Simulation summary

MnNbO3F (P21/m) was studied in r2SCAN+U, where its formation energy from the elements equals -2.85 eV/atom.

Within r2SCAN+rVV10, Na3TcCl7 (Cm) is found to have a formation energy from the elements of -1.60 eV/atom.

Within r2SCAN+rVV10, orthorhombic CuLa₂CsTeS₃ (Cmcm, #63) is found to have a formation energy from the elements of -1.85 eV/atom.

Within DFT (r2SCAN), tetragonal IrLa₄ (I4₁/amd, #141) is found to have a formation energy from the elements of -0.44 eV/atom.

Within DFT (r2SCAN), monoclinic Ag₂CsP₆O₁₈ (C2/m, #12) is found to have a formation energy from the elements of -1.94 eV/atom.

Within r2SCAN+rVV10, tetragonal Ga₂LiNaSe₄ (I-4, #82) is found to have a formation energy from the elements of -1.00 eV/atom.

Within DFT (r2SCAN), Ni3CoSe6 (R3) is found to have a formation energy from the elements of -0.30 eV/atom.

TlGdW2O8 (C2/c) was studied in DFT (r2SCAN), where its formation energy from the elements equals -2.57 eV/atom.

Within DFT (r2SCAN), Sr2AgIn3Al4 (P-4m2) is found to have a formation energy from the elements of -0.31 eV/atom.

rhombohedral Sb₂TeCl (R-3m, #166) was studied in r2SCAN+rVV10, where its formation energy from the elements equals -0.39 eV/atom.

Na2BaCuV2O8 (C2/c) was studied in DFT (r2SCAN), where its formation energy from the elements equals -2.43 eV/atom.

Within DFT (r2SCAN), Sc6SbP3S2 (C2/m) is found to have a formation energy from the elements of -1.75 eV/atom.

orthorhombic SnZn₅La₂ (Cmcm, #63) was studied in DFT (r2SCAN), where its formation energy from the elements equals -0.52 eV/atom.

cubic ZnPtHfMg (F-43m, #216) was studied in DFT (r2SCAN), where its formation energy from the elements equals -0.68 eV/atom.

Within DFT (r2SCAN), Ni9RuGa2 (P4/mmm) is found to have a formation energy from the elements of -0.15 eV/atom.

triclinic C₁₈H₁₂ClN₂O₂Rh (P-1, #2) was studied in r2SCAN+rVV10, where its formation energy from the elements equals -0.05 eV/atom.

hexagonal Sc₆SiBi₂ (P-62m, #189) was studied in DFT (r2SCAN), where its formation energy from the elements equals -0.68 eV/atom.

Within DFT (r2SCAN), cubic Pt₂Zr₄O (Fd-3m, #227) is found to have a formation energy from the elements of -1.54 eV/atom.

Ni8PtB2 (C2/m) was studied in DFT (r2SCAN), where its formation energy from the elements equals -0.11 eV/atom.

cubic GaFeV₆ (Pm-3, #200) was studied in DFT (r2SCAN), where its formation energy from the elements equals -0.16 eV/atom.

Hf12TiAl3 (P4/mmm) was studied in DFT (r2SCAN), where its formation energy from the elements equals -0.16 eV/atom.

monoclinic AgY₂Ge (P2₁/m, #11) was studied in DFT (r2SCAN), where its formation energy from the elements equals -0.66 eV/atom.

tetragonal PtPd₉Sb₂ (P4/mmm, #123) was studied in DFT (r2SCAN), where its formation energy from the elements equals -0.27 eV/atom.

Y5Cu2Al (I4/mcm) was studied in DFT (r2SCAN), where its formation energy from the elements equals -0.22 eV/atom.

Within r2SCAN+rVV10, monoclinic AlRbP₂Se₇ (C2, #5) is found to have a formation energy from the elements of -0.55 eV/atom.

hexagonal ordered Ta₀.₅Nb₀.₅Te₂ (P-6m2, #187) was studied in r2SCAN+rVV10, where its formation energy from the elements equals -0.47 eV/atom.

Within DFT (r2SCAN), K2MgOs3O12 (R-3m) is found to have a formation energy from the elements of -1.47 eV/atom.

orthorhombic InZnPd (Cmcm, #63) was studied in DFT (r2SCAN), where its formation energy from the elements equals -0.45 eV/atom.

hexagonal In₃PtLa₃Ge₂ (P-62m, #189) was studied in DFT (r2SCAN), where its formation energy from the elements equals -0.90 eV/atom.

orthorhombic Ga₆ZnPb₅S₁₅ (Ama2, #40) was studied in DFT (r2SCAN), where its formation energy from the elements equals -0.80 eV/atom.

Within DFT (r2SCAN), BaAl2GeO6 (C2/c) is found to have a formation energy from the elements of -2.86 eV/atom.

Within r2SCAN+rVV10, monoclinic ZrSc₂Rb₂Te₆ (C2/m, #12) is found to have a formation energy from the elements of -1.36 eV/atom.